AlLa6Te2 [#189] by r²SCAN+D3(BJ)-ATM -> ΔEf -0.9 eV per atom
C3Ga2Ta5 [#166] by r²SCAN+SOC -> ΔEf -0.6 eV per atom
In3Ga2AsSb4 [Imm2] by r²SCAN+D4 -> ΔEf -0.2 eV per atom
AgBa5 [#123] by PET-MAD-S 1.6 (machine-learned potential) -> ΔEf -0.1 eV per atom
C3Cu2K2Si [#107] by rVV10 (remark: doubtful: it includes the strain energy of another functional's geometry) -> ΔEf 0.4 eV per atom
La2PuB6C3 [R-3m] by DFT (LDA) (remark: not the ground state; doubtful: it includes the strain energy of another functional's geometry) -> ΔEf -0.4 eV per atom
FeLaRuSi2 [#119] by vdW-DF-cx (remark: doubtful: it includes the strain energy of another functional's geometry) -> ΔEf -0.7 eV per atom
Al2In6O8Pt [#225] by SevenNet-l3i5 (machine-learned potential) -> ΔEf -1.7 eV per atom
Al3Ba2Cu6Eu [#12] by PET-OMat-S (machine-learned potential) -> ΔEf -0.2 eV per atom
In3ScO6 [R-3] by SevenNet-l3i5 (machine-learned potential) -> ΔEf -2.0 eV per atom
C5Si3Ti2 [#8] by DFT-r2SCAN -> ΔEf -0.3 eV per atom
Ba3Zr2PbO9 [P-3m1] by DFT-r2SCAN -> ΔEf -3.1 eV per atom
ordered Pt5In0.5Ga2.5 [#10] by DFT-r2SCAN -> ΔEf -0.6 eV per atom
AgCdNaSe2 [#156] by vdW-DF-cx (remark: doubtful: it includes the strain energy of another functional's geometry) -> ΔEf -0.6 eV per atom
AlSc2Zn3 [#194] by DFT-r2SCAN -> ΔEf -0.4 eV per atom
GePd3Si2Y3 [#189] by DFT-r2SCAN -> ΔEf -1.0 eV per atom
Ni2Se3Sn [#164] by DFT-PBEsol -> ΔEf -0.4 eV per atom
Cs2Se3SnTeZn [#8] by PET-OMat-S (machine-learned potential) -> ΔEf -0.8 eV per atom
CoP2Ru [#11] by DFT-HSE06 (remark: doubtful: it includes the strain energy of another functional's geometry) -> ΔEf -0.6 eV per atom
NbRuRhAl [P4mm] by vdW-DF3-opt2 (remark: doubtful: it includes the strain energy of another functional's geometry) -> ΔEf -0.6 eV per atom
H9LiMg2Ni3 [#164] by SevenNet-0 (machine-learned potential) -> ΔEf -0.2 eV per atom
AlCoIr2 [#156] by MACE-MPA-0 (machine-learned potential) -> ΔEf -0.2 eV per atom
NTiZr [#12] by DFT-r2SCAN -> ΔEf -1.4 eV per atom
Mo3S5Te [#8] by r²SCAN+D3(BJ) -> ΔEf -0.9 eV per atom